Simulation summary

r2SCAN+rVV10 gives SiH2(NHtBu)2 adsorbed on bare β-Si3N4(0001) (coverage 0.67 per nm², intact) (remark: not checked against measurements; partly dissociated, with a bond stretched by over 18%; the surface is metastable, as it has a lower form; at best metastable, as a reacted form is lower in r2SCAN+rVV10) an E_slab+ads − E_slab − E_ads,free of -5.66 eV.
transition-state theory on r2SCAN+rVV10 gives the reaction Si-O + H2 → Si-H + H-O of one molecule with one Si-O bond in Si4O5N2 in the amorphous state (one site selected for a low-lying transition state and product, d(Si–O) = 1.65 Å, ∠Si–O–Si = 91°, attacked Si with 2 O and 2 N neighbors, leaving O with 2 Si) (remark: not checked against measurements; a learned potential made the glass; other bonds change too; may be several orders of magnitude too high; no tunnelling or back reaction) a log10 of the rate constant in s⁻¹ from the pre-reaction complex at 25 °C of -1.1 and a log10 per-bond rate (s⁻¹, equilibrated with 1 bar of gas, 25 °C) of -17.5.
PBEsol ΔSCF on r2SCAN+rVV10 geometries predicts that a Si atom (bonded to 2 Cl, and to O of the surface) of intact adsorbed SiCl2 on hydroxylated monoclinic HfO2(-111), with 2.3 terminal OH and 2.3 bridging OH per nm² (coverage 0.76 per nm²) (remark: not checked against measurements; at best metastable, as a reacted form is lower) has a Si 2p3/2 core-level shift with respect to Si bound to 2 Cl atoms in gaseous SiCl2 of -2.59 eV.
CCSD(T)//ωB97X-D3(BJ) gives the gas-phase dissociative electron attachment e⁻ + SiH(NiPr2) → SiH⁻ + NiPr2 (remark: not checked against measurements) a thermochemical reaction threshold ΔE(0 K) of 2.81 eV.
r2SCAN meta-GGA gives a single Ir atom inserted into an amorphous SiCN:H network with 21 at.% H (total charge +1, sample mean over the set of cells) (remark: the glass is a bond-switching model; a saddle is unconfirmed) a QTAIM charge of Ir at the transition state of migration of -0.42 e, a net spin moment at the transition state of migration of 0.0 Bohr magnetons, a first-neighbor distance of Ir at the saddle point for migration of 1.64 Å and an elastic strain energy of the glass network at the migration transition state of 5.37 eV.
r2SCAN+rVV10 predicts that the reaction Pt(MeCp)Me3 → Pt(MeCp)Me2* + Me* (dissociative adsorption) on clean (110) surface of W (slab model with a 1.13 nm² lateral cell) (remark: crowded by its periodic images) has a ΔZPE of the transition state relative to the separated reactants of -0.08 eV.
HSE06 ΔSCF on r2SCAN+rVV10 geometries gives an N atom (in C16H41HfN4; bonded to 2 C and Hf; one of 3 alike) of reacted Hf(NEt2)4 (turned into C16H41HfN4 (with H from the slab, on O)) on non-crystalline Al2O3 carrying 7.2 OH per nm² of surface (at a coverage of 0.45/nm²) (remark: its lab check passed, but had no case like this; one small patch, and a learned potential made the glass; the surface is metastable, as it has a lower form; other products may be lower) a N 1s core-level binding energy (CLBE, from the surface's pre-adsorption vacuum level, aligned to one measured peak) of 402.29 eV.
G0W0@ωB97X-D3(BJ)//ωB97X-D3(BJ) gives gaseous Hf(NMe2) (name: (dimethylamido)hafnium) (remark: not checked against measurements) a binding energy of the occupied level numbered 13 from the HOMO, degenerate sets counted once of 27.4 eV and a binding energy of the occupied level numbered 14 from the HOMO, degenerate sets counted once of 39.6 eV.
BEEF-vdW on rev-vdW-DF2 geometries gives an ordered monolayer of the phosphonic acid C6H7O3P (R-PO(OH)2 → RPO3H* + ½ H2, R = phenyl) on clean β-Mo2N(001) slab (3.69 × 10¹⁴ molecules/cm², 2 per cell) (remark: not checked against measurements; r2SCAN+rVV10's magnetism here may be an artefact) a bare-surface work function Φ0 of 4.06 eV.
binary-encounter-Bethe (BEB) theory on Hartree-Fock orbitals with an ωB97M-V threshold gives gaseous ZrCpMe3 (name: (cyclopentadienyl)trimethylzirconium) (remark: not checked against measurements) an ionization rate constant Kiz for Maxwellian electrons at Te = 2 eV of 9.6e-16 m³/s and an ionization rate constant Kiz for Maxwellian electrons at Te = 3 eV of 6.7e-15 m³/s.
PBEsol on HSE06 geometries gives the complex formed by a gallium vacancy and a scandium atom occupying a gallium lattice site in wurtzite GaN (charge -1, spin 1, about Cs symmetry, nucleus: N with 2 Ga at 1.85 Å and 1 Sc at 1.97 Å, 3.4 Å from the atom with the most spin) a ¹⁴N Fermi contact hyperfine constant of 3.62 MHz, a ¹⁴N anisotropic hyperfine constant b (A∥ = a + 2b) of 3.22 MHz, a CQ(¹⁴N) of 1.49 MHz and a net unpaired spin inside the atomic Voronoi polyhedron of 0.150 electrons.
HISS predicts that a selenium atom occupying an oxygen lattice site in m-ZrO2 (at the O site with 3 Zr neighbors (average distance 2.09 Å), spin moment 0 μB in the 0 charge state and 1 μB in the -1 charge state) (remark: from an extrapolated curve; such barriers missed their lab check, and real ones can be far lower) has a ΔEb for electron capture, q = 0 (classical, from potential energy curves along the configuration coordinate) of 0.06 eV and an activation barrier for capture of an electron at charge 0, Marcus model of 0.07 eV.
r2SCAN+rVV10 gives the etch step (*Si)2(*SiH)Si• + IF5(g) → (*Si)2(*SiH)SiF + IF4(g) (the dangling bond taking F from IF5) on Si(100)-(2×1), with one H on each dimer atom (1.18 nm² cell) (remark: not checked against measurements; other bonds change too) a ΔE (separated reactants → separated products) of -1.70 eV, a ΔE_rxn from isolated reactants to adsorbed products (before desorption) of -3.06 eV and an E_des of the gaseous product of 1.36 eV.
r2SCAN meta-GGA predicts that the complex formed by a phosphorus atom occupying a germanium lattice site and a hafnium atom occupying a germanium lattice site in quartz-type GeO2 (charge +1, C1 symmetry, local vibrational mode: the 4th highest of 9, mostly of atoms other than the defect's P) (remark: its lab check passed, but had no case like this; may lie within the host's longitudinal optical band) has a harmonic frequency ω of 1040 1/cm and a ¹⁸O-labelled mode wavenumber in the harmonic approximation (label replacing one ¹⁶O at 1.55 Å from the P of the defect) of 1005 1/cm.
rev-vdW-DF2 gives the SiCl2CH3–MoSi2(110) adsorption system (tetragonal substrate, molybdenum/silicon surface termination) (remark: this method missed its lab check) a formation energy ΔEf with respect to gaseous CH4, SiH4, HCl and H2 of -2.97 eV.
HSE06 hybrid DFT gives the complex formed by a sulfur atom occupying an oxygen lattice site and a sodium atom occupying a zinc lattice site in B4 ZnO (charge 0, spin 1/2, about C3v symmetry, nucleus: Na with 4 O at 2.13 to 2.54 Å and 1 S at 2.60 Å, part of the defect, 2.6 Å from the atom with the most spin) (remark: this charge is never the stable one; the isotropic part lacks core polarization) an a_iso(²³Na) of -9.95 MHz and an anisotropic ²³Na hyperfine constant b (A∥ = a + 2b) of 4.79 MHz.